Computed values

crystal; space group; system; method; PBEsol energy relative to the mixture of competing phases [meV per atom]
orthorhombic Ba₃TeS₂; Pnma; compare: mixture; PBEsol against the same mixture relaxed again; 36